Computed values

Task: estimate the MACE-MPA-0 (machine-learned potential) result for Sc4CuAuZnAl (P3m1) (superlattice, 3/3 stacking).
Answer: isotropic shear modulus μ (Hill approximation) 39.88 GPa, isotropic Young's modulus in the Voigt–Reuss–Hill (VRH) scheme 101.6 GPa, isotropic Poisson ratio (VRH) 0.274, longitudinal wave velocity of the polycrystalline aggregate 4.680 km s⁻¹, transverse sound velocity vt of the polycrystalline aggregate 2.610 km s⁻¹ and ΘD (elastic) 324.9 K

Q: What does PET-OMAD-S (machine-learned potential) give for MgZnC2N4 (R-3m) (superlattice, 1/1 stacking)?
A: The isotropic shear modulus μ (Hill approximation) is 22.92 GPa, the isotropic Young's modulus in the Voigt–Reuss–Hill (VRH) scheme is 64.34 GPa, the elastic stiffness constant C11 is 147.8 GPa, the elastic stiffness constant C12 is 60.78 GPa, the elastic stiffness constant C13 is 72.99 GPa and the elastic stiffness constant C33 is 378.0 GPa.

Task: estimate the PET-OMat-S (machine-learned potential) result for Fe2MnPt (P-6m2).
Answer: isotropic shear modulus μ (Hill approximation) 84.90 GPa, isotropic Young's modulus in the Voigt–Reuss–Hill (VRH) scheme 234.6 GPa, elastic stiffness constant C11 466.0 GPa, elastic stiffness constant C12 298.3 GPa, elastic stiffness constant C13 240.8 GPa and elastic stiffness constant C33 483.0 GPa

Task: estimate the MACE-MPA-0 (machine-learned potential) result for Nb2Co2SiGe (Pmc21) (superlattice, 4/4 stacking).
Answer: isotropic shear modulus μ (Hill approximation) 101.4 GPa, isotropic Young's modulus in the Voigt–Reuss–Hill (VRH) scheme 265.1 GPa, isotropic Poisson ratio (VRH) 0.307, longitudinal wave velocity of the polycrystalline aggregate 6.720 km s⁻¹, transverse sound velocity vt of the polycrystalline aggregate 3.546 km s⁻¹ and ΘD (elastic) 491.2 K

Q: What does PET-OMat-S (machine-learned potential) give for W8CoNi (P4/m) (superlattice, 1/1 stacking)?
A: The isotropic shear modulus μ (Hill approximation) is 80.97 GPa, the isotropic Young's modulus in the Voigt–Reuss–Hill (VRH) scheme is 219.8 GPa, the isotropic Poisson ratio (VRH) is 0.357, the longitudinal wave velocity of the polycrystalline aggregate is 4.594 km s⁻¹, the transverse sound velocity vt of the polycrystalline aggregate is 2.165 km s⁻¹ and the ΘD (elastic) is 292.4 K.

Q: What does SevenNet-0 (machine-learned potential) give for Li2SiS3 (Cc)?
A: The isotropic shear modulus μ (Hill approximation) is 12.04 GPa, the isotropic Young's modulus in the Voigt–Reuss–Hill (VRH) scheme is 31.60 GPa, the highest Gamma-point phonon wavenumber of the calculated cell is 550.1 cm-1, the isotropic Poisson ratio (VRH) is 0.313, the longitudinal wave velocity of the polycrystalline aggregate is 4.822 km s⁻¹ and the transverse sound velocity vt of the polycrystalline aggregate is 2.518 km s⁻¹.

Task: estimate the PET-OMat-S (machine-learned potential) result for Mn2Co2Pt2AlGa (Pmn21) (superlattice, 2/2 stacking).
Answer: isotropic shear modulus μ (Hill approximation) 64.48 GPa, isotropic Young's modulus in the Voigt–Reuss–Hill (VRH) scheme 171.8 GPa, isotropic Poisson ratio (VRH) 0.332, longitudinal wave velocity of the polycrystalline aggregate 4.823 km s⁻¹, transverse sound velocity vt of the polycrystalline aggregate 2.416 km s⁻¹ and ΘD (elastic) 339.5 K

Q: What does Stillinger-Weber (force field) give for Cd3Zn3SeSTe4 (P1) (superlattice, 2/2 stacking)?
A: The isotropic shear modulus μ (Hill approximation) is 25.53 GPa, the isotropic Young's modulus in the Voigt–Reuss–Hill (VRH) scheme is 66.72 GPa, the isotropic Poisson ratio (VRH) is 0.307, the longitudinal wave velocity of the polycrystalline aggregate is 4.037 km s⁻¹, the transverse sound velocity vt of the polycrystalline aggregate is 2.132 km s⁻¹ and the ΘD (elastic) is 232.4 K.

Task: estimate the SevenNet-l3i5 (machine-learned potential) result for CoPdNi2 (R-3m).
Answer: isotropic shear modulus μ (Hill approximation) 81.87 GPa, isotropic Young's modulus in the Voigt–Reuss–Hill (VRH) scheme 223.5 GPa, elastic stiffness constant C11 411.4 GPa, elastic stiffness constant C12 227.0 GPa, elastic stiffness constant C13 186.9 GPa and elastic stiffness constant C33 457.1 GPa

Q: What does DFT (PBEsol) give for Sr2AlInBi4 (Pmma) (superlattice, 2/2 stacking)?
A: The isotropic shear modulus μ (Hill approximation) is 17.31 GPa, the isotropic Young's modulus in the Voigt–Reuss–Hill (VRH) scheme is 45.78 GPa, the isotropic Poisson ratio (VRH) is 0.322, the longitudinal wave velocity of the polycrystalline aggregate is 2.838 km s⁻¹, the transverse sound velocity vt of the polycrystalline aggregate is 1.453 km s⁻¹ and the ΘD (elastic) is 157.4 K.

Task: estimate the PET-OMat-S (machine-learned potential) result for MnAl2Ga (P63/mmc).
Answer: isotropic shear modulus μ (Hill approximation) 41.78 GPa, isotropic Young's modulus in the Voigt–Reuss–Hill (VRH) scheme 110.2 GPa, elastic stiffness constant C11 162.0 GPa, elastic stiffness constant C12 117.0 GPa, elastic stiffness constant C13 37.29 GPa and elastic stiffness constant C33 209.0 GPa

Task: estimate the PET-OMat-S (machine-learned potential) result for Ti4GeBCP (P-6m2) (superlattice, 2/2 stacking).
Answer: isotropic shear modulus μ (Hill approximation) 96.77 GPa, isotropic Young's modulus in the Voigt–Reuss–Hill (VRH) scheme 238.8 GPa, elastic stiffness constant C11 245.5 GPa, elastic stiffness constant C12 88.94 GPa, elastic stiffness constant C13 98.30 GPa and elastic stiffness constant C33 290.7 GPa